## Hf$_5$NbIn$_2$ intermetallic (space group I4/mmm, no. 139)
PET-OMAD-S (machine-learned potential) results
remark: without LO-TO splitting
highest Γ-point phonon frequency: 204 cm^-1

## hafnium zirconium niobium nitride Hf$_2$Zr$_2$NbN$_5$ (space group Imm2, no. 44)
PET-OMAD-S (machine-learned potential) results
remark: without LO-TO splitting
highest Γ-point phonon frequency: 562 cm^-1

## TaW$_6$ intermetallic (space group I4/mmm, no. 139)
DFT-PBEsol results
remark: without LO-TO splitting
highest Γ-point phonon frequency: 211 cm^-1

## Al$_3$B$_2$As$_5$ (space group Imm2, no. 44)
DFT-PBEsol results
remark: without LO-TO splitting
highest Γ-point phonon frequency: 602 cm^-1

## calcium yttrium selenide Ca$_4$YSe$_5$ (space group I4/mmm, no. 139)
DFT-PBEsol results
remark: without LO-TO splitting
highest Γ-point phonon frequency: 215 cm^-1

## WMo$_6$ intermetallic (space group I4/mmm, no. 139)
PET-MAD-S 1.6 (machine-learned potential) results
remark: without LO-TO splitting
highest Γ-point phonon frequency: 230 cm^-1

## WIr$_2$In intermetallic (space group P4/mmm, no. 123)
DFT-PBEsol results
remark: without LO-TO splitting
highest Γ-point phonon frequency: 204 cm^-1

## ZrTiFe$_2$ intermetallic (space group P4/mmm, no. 123)
PET-OMat-S (machine-learned potential) results
remark: without LO-TO splitting
highest Γ-point phonon frequency: 327 cm^-1

## Ca$_6$Pt$_5$Ag intermetallic (space group Cmmm, no. 65)
PET-OMat-S (machine-learned potential) results
remark: without LO-TO splitting
highest Γ-point phonon frequency: 246 cm^-1

## La$_2$Ta$_2$O$_5$Se$_2$ (space group I4/mmm, no. 139)
DFT-PBEsol results
remark: without LO-TO splitting
highest Γ-point phonon frequency: 743 cm^-1

## La$_3$Zn$_2$ intermetallic (space group I4/mmm, no. 139)
DFT-PBEsol results
remark: without LO-TO splitting
highest Γ-point phonon frequency: 125 cm^-1

## TaMoN2 (space group P-3m1)
MACE-MPA-0 (machine-learned potential) results
remark: without LO-TO splitting
highest Γ-point phonon frequency: 533 cm^-1

## lanthanum indium nitride La$_6$In$_2$N (space group Fm$\bar{3}$m, no. 225)
PET-OMat-S (machine-learned potential) results
remark: without LO-TO splitting
highest Γ-point phonon frequency: 275 cm^-1

## Al3B5N5P3 (space group Cm)
PET-MAD-S 1.6+D3(BJ) (machine-learned potential) results
remark: without LO-TO splitting
highest Γ-point phonon frequency: 1336 cm^-1

## Mg6Ga5Al (space group Immm)
MACE-MPA-0 (machine-learned potential) results
remark: without LO-TO splitting
highest Γ-point phonon frequency: 231 cm^-1

## francium zinc arsenide FrZnAs (space group P$\bar{6}$m2, no. 187)
PET-MAD-S 1.6 (machine-learned potential) results
remark: without LO-TO splitting
highest Γ-point phonon frequency: 218 cm^-1

## Mg3La3Ir2Au (space group P-62m)
PET-OMAD-S (machine-learned potential) results
remark: without LO-TO splitting
highest Γ-point phonon frequency: 283 cm^-1

## Ta3NbMn2 (space group P4/mmm)
DFT-PBEsol results
remark: without LO-TO splitting
highest Γ-point phonon frequency: 286 cm^-1

## Ga$_4$AlP$_4$As (space group I$\bar{4}$m2, no. 119)
DFT-PBEsol results
remark: without LO-TO splitting
highest Γ-point phonon frequency: 447 cm^-1

## hafnium nickel germanide Hf$_4$NiGe (space group I422, no. 97)
DFT-PBEsol results
remark: without LO-TO splitting
highest Γ-point phonon frequency: 238 cm^-1

## lanthanum titanium nitride La$_3$Ti$_2$N$_6$ (space group I4/mmm, no. 139)
DFT-PBEsol results
remark: without LO-TO splitting
highest Γ-point phonon frequency: 708 cm^-1

## YCuBC (space group P4/nmm)
DFT-PBEsol results
remark: without LO-TO splitting
highest Γ-point phonon frequency: 1224 cm^-1

## Au$_7$Zn$_2$Ga$_2$ intermetallic (space group Imm2, no. 44)
DFT-PBEsol results
remark: without LO-TO splitting
highest Γ-point phonon frequency: 182 cm^-1

## cesium potassium iodide Cs$_2$KI$_3$ (space group P$\bar{3}$m1, no. 164)
DFT-PBEsol results
remark: without LO-TO splitting
highest Γ-point phonon frequency: 109 cm^-1

## ZnAlPS (space group R3m)
DFT-PBEsol results
remark: without LO-TO splitting
highest Γ-point phonon frequency: 453 cm^-1

## NbCoNiAl intermetallic (space group F$\bar{4}$3m, no. 216)
PET-OMat-S (machine-learned potential) results
remark: without LO-TO splitting
highest Γ-point phonon frequency: 300 cm^-1

## Ge4C (space group R-3m)
DFT-PBEsol results
remark: without LO-TO splitting
highest Γ-point phonon frequency: 626 cm^-1

## yttrium rhodium phosphide YRh$_3$P (space group I4mm, no. 107)
PET-OMAD-S (machine-learned potential) results
remark: without LO-TO splitting
highest Γ-point phonon frequency: 468 cm^-1

## Mg$_4$NiCu intermetallic (space group P4/mcc, no. 124)
DFT-PBEsol results
remark: without LO-TO splitting
highest Γ-point phonon frequency: 291 cm^-1

## HfRuCoAl intermetallic (space group F$\bar{4}$3m, no. 216)
DFT-PBEsol results
remark: without LO-TO splitting
highest Γ-point phonon frequency: 298 cm^-1

## Pt$_2$NiCuAl$_6$ intermetallic (space group P3m1, no. 156)
SevenNet-0 (machine-learned potential) results
remark: without LO-TO splitting
highest Γ-point phonon frequency: 318 cm^-1

## CdHg$_2$Se$_2$Te (space group Cmc2$_1$, no. 36)
Stillinger-Weber (force field) results
remark: without LO-TO splitting
highest Γ-point phonon frequency: 229 cm^-1